crystal	space group	case	functional	result
tetragonal LiHo$_{4}$Al$_{3}$	I4/mmm	pair: Al Li	a learned potential	ML-potential energy change for the most favourable interchange of two atoms (ML-relaxed cells, not DFT-relaxed) 0.14 eV; energy above the parent crystal of the most favorable other chemical ordering, from a machine-learning interatomic potential in cells optimized by it and not by DFT (smallest cells, or any if clearly below the parent) -1 meV/atom
stannite Cu₂HgSnTe₄	-	pair: Cu Hg	a learned potential	ML-potential energy change for the most favourable interchange of two atoms (ML-relaxed cells, not DFT-relaxed) 0.22 eV; energy above the parent crystal of the most favorable other chemical ordering, from a machine-learning interatomic potential in cells optimized by it and not by DFT (smallest cells, or any if clearly below the parent) 5 meV/atom
monoclinic Cu$_{3}$AsSe$_{2}$S$_{2}$	C2	pair: S Se	a learned potential	ML-potential energy change for the most favourable interchange of two atoms (ML-relaxed cells, not DFT-relaxed) 0.03 eV; energy above the parent crystal of the most favorable other chemical ordering, from a machine-learning interatomic potential in cells optimized by it and not by DFT (smallest cells, or any if clearly below the parent) 4 meV/atom
trigonal Zr$_{2}$TiC$_{3}$	P$\bar{3}$m1	pair: Ti Zr	a learned potential	ML-potential energy change for the most favourable interchange of two atoms (ML-relaxed cells, not DFT-relaxed) 0.22 eV; energy above the parent crystal of the most favorable other chemical ordering, from a machine-learning interatomic potential in cells optimized by it and not by DFT (smallest cells, or any if clearly below the parent) 15 meV/atom
tetragonal Sc$_{8}$InS$_{4}$	I4/m	pair: In S	a learned potential	ML-potential energy change for the most favourable interchange of two atoms (ML-relaxed cells, not DFT-relaxed) 4.46 eV